1. RbLi2CrO3 (Cmcm): PBE+U unit-cell parameter a 8.825 Å, cell parameter along the b axis 6.787 Å, c-axis lattice parameter 6.223 Å
2. ZrNBr, atomically thin sheet, strained -2% along both in-plane axes: r2SCAN+rVV10 valence band maximum below the vacuum level 6.50 eV
3. MoWTaP$_3$ (Cm), -2% (100) biaxial strain: DFT-PBE distance from P to its farthest first-shell neighbor 2.514 Å, perpendicular strain ε$_⊥$ along the (100) normal 1.188 %
4. WNbS$_2$Se$_2$ (P-6m2), -1% (0001) biaxial strain: PBE+D3(BJ) perpendicular strain ε$_⊥$ along the (0001) normal 0.268 %
5. ordered InP$_{0.75}$As$_{0.25}$ (Cm), +1.5% (001) biaxial strain: GFN1-xTB (tight binding) V/N 27.3 A^3/atom
6. 4H-SiC, (11-20) plane strained biaxially by +2%, remaining dimensions unchanged: DFT-PBE ΔE vs. the undeformed cell 13.96 meV per atom, average of the two in-plane principal stresses (tension taken as positive) 10.34 GPa
7. Bi$_2$BaTe$_4$, atomically thin sheet: DFT-PBE average in-plane Young's modulus Y$_{2D}$ 59.87 N/m
8. ordered SnS$_{0.375}$Se$_{0.375}$Te$_{0.25}$ (Pm), [100] axis strained uniaxially by -1.5%: rev-vdW-DF2 V/N 27.7 A^3/atom
9. Cd$_4$PbS$_4$Se (I-4m2): RPBE (remark: doubtful: it includes the strain energy of another functional's geometry) E$_{form}$ -0.50 eV per atom
10. Cd4S3Se (P3m1): DFT-PBEsol (remark: doubtful) total (electronic + ionic) dielectric constant 10.3
11. InAuLu$_6$ (Pm-3): DFT-PBE V/N 25.9 A^3/atom
12. AlB$_5$N$_5$As (Cm): PET-OMat-S+D3(BJ) (machine-learned potential) V/N 12.5 A^3/atom
13. ordered Zr$_{0.25}$Hf$_{0.75}$O$_2$ (C222), (010) plane strained biaxially by +2%, remaining dimensions unchanged: DFT-PBEsol conduction-band effective mass 0.62 m_e
14. hexagonal La2O2S (P-3m1): PW91 (remark: doubtful) conduction-band effective mass 1.04 m_e
15. Co$_3$Pd$_2$PtSi$_3$ (Amm2): MACE-MPA-0 (machine-learned potential) bulk elastic modulus 195 GPa
16. SnGeO4 (Cmmm), +2.4% uniaxial strain along [010], other dimensions held: PET-OMat-S (machine-learned potential) ΔE vs. the undeformed cell 7.161 meV per atom, σ$_{uniaxial}$ (tensile > 0) 8.150 GPa
17. SnMo$_2$TiS$_8$ (C2/m): SevenNet-0 (machine-learned potential) E$_{form}$ -0.75 eV per atom
18. Cu$_2$NiCo (Imm2): EAM (force field) min. optical phonon freq. at Γ (imag. as negative) 118.1 cm-1
19. B33 ZrCu, (100) plane strained biaxially by +3%, remaining dimensions unchanged: EAM (force field) (remark: doubtful: it relaxed to a cell whose proportions differ from the given one's by over 8%) ΔE vs. the undeformed cell 25.29 meV per atom, average of the two in-plane principal stresses (tension taken as positive) 7.261 GPa
20. SnBrI, atomically thin sheet, in the PbBrI lattice: DFT-PBEsol (remark: doubtful) electron affinity χ 4.04 eV
21. ordered As$_2$S$_2$Te$_{0.5}$Se$_{0.5}$ (Imm2), [100] axis strained uniaxially by -1.5%: r2SCAN+D3(BJ) theoretical minimum direct energy gap 1.816 eV
22. CaPd2As2 (I4/mmm), +1% biaxial strain in the (001) plane: DFT-PBE V/N 19.9 A^3/atom
23. HfGeO$_4$ (Pnc2): PBE0@PBE theoretical band gap E$_g$ 5.49 eV
24. Bi$_2$S$_3$ (R-3m): optB88-vdW min. optical phonon freq. at Γ (imag. as negative) 41.79 cm-1